Q: What does HSE06 give for monoclinic Ba$_{2}$LaTaO$_{6}$ (C2/m)?
A: The computed minimum direct energy gap is 5.20 eV.

Task: estimate the HSE06 result for rhombohedral yttrium scandate (YScO$_{3}$) (R$\bar{3}$).
Answer: computed minimum direct energy gap 6.34 eV

Task: estimate the r2SCAN result for tetragonal actinium triiodide (AcI$_{3}$) (I4/m).
Answer: computed minimum direct energy gap 2.90 eV

Task: estimate the HSE06 result for monoclinic Cs$_{2}$K$_{3}$Zn$_{5}$As$_{5}$ (Cm).
Answer: computed minimum direct energy gap 1.22 eV